Task: estimate the TASK result for interstitially incorporated C close to where the SiO2 film meets the 4H-SiC(1-100) substrate (depth 1.1 Å in amorphous SiO2 measured from interface 1, bonds to 1 C and 1 O in the +2 charge state and to 1 O and 2 Si in the -2 state) (remark: one site in one model; includes a wider rearrangement of the stack; its rebonding leaves an atom further out short of a bond; the defect moves or rebonds away from this site; its depth differs with its charge; the same calculation in HSE06 missed its lab check).
Answer: U_eff (q = +1) 2.85 eV and U_eff (q = 0) -0.03 eV

Q: What does HISS give for carbon on the hafnium site near the interface of a-HfO2 on a-SiO2 (0.1 Å from interface 2 in a-SiO2, coordinated by 7 O) (remark: one site in one model; includes a wider rearrangement of the stack; not converged with the cell's size; the same calculation in HSE06 missed its lab check)?
A: The U_eff (q = 0) is 4.20 eV, the U_eff (q = -1) is -1.95 eV, the U_eff (q = -2) is 2.61 eV and the U_eff (q = -3) is -1.07 eV.